DFT results

Sr<sub>2</sub>Au<sub>3</sub>ZnGa<sub>4</sub> in P-4m2 was studied in MVS, where its average DOS within approximately ±0.2 eV of the Fermi level equals 0.389 states/eV per atom.
Co<sub>2</sub>NiPt<sub>2</sub> in R3m was studied in AM05, where its average DOS within approximately ±0.2 eV of the Fermi level equals 1.863 states/eV per atom, its DOS spin polarization near E<sub>F</sub> equals -78.27 % and its maximum atom-resolved spin moment equals 1.943 μB.
BaCu<sub>2</sub>SnGe in I4mm (-1.2% (001) biaxial strain) was studied in r²SCAN+SOC, where its average DOS within approximately ±0.2 eV of the Fermi level equals 0.369 states/eV per atom.
Within rev-vdW-DF2, ZrW<sub>2</sub>C<sub>3</sub> in Immm (lattice parameters set to ZrTa<sub>2</sub>C<sub>3</sub> values) is found to have an average DOS within approximately ±0.2 eV of the Fermi level of 0.451 states/eV per atom.
Within r²SCAN+D3(BJ), AsS in P6<sub>3</sub>mc is found to have an average DOS within approximately ±0.2 eV of the Fermi level of 0.782 states/eV per atom, a ⟨v<sub>F</sub>⟩ of 3.853 10⁵ m/s and an energy difference ΔE with respect to the C2/c phase of 611.8 meV per atom.
Mn8Cr in I4/mmm was studied in PBEsol, where its average DOS within approximately ±0.2 eV of the Fermi level equals 1.782 states/eV per atom, its DOS spin polarization near E<sub>F</sub> equals 31.49 % and its maximum atom-resolved spin moment equals 0.974 μB.
GeSi<sub>7</sub>C<sub>2</sub> in Imm2 (shear strain of +0.75% between the [010] and [001] directions) was studied in HSE06, where its average DOS within approximately ±0.2 eV of the Fermi level equals 0.043 states/eV per atom, its energy difference ΔE with respect to the unstrained lattice equals 0.307 meV per atom and its shearing stress equals 0.836 GPa.
Within r2SCAN, TiFe4Zn in F-43m (remark: doubtful) is found to have an average DOS within approximately ±0.2 eV of the Fermi level of 0.630 states/eV per atom, a DOS spin polarization near E<sub>F</sub> of -28.11 % and a maximum atom-resolved spin moment of 2.071 μB.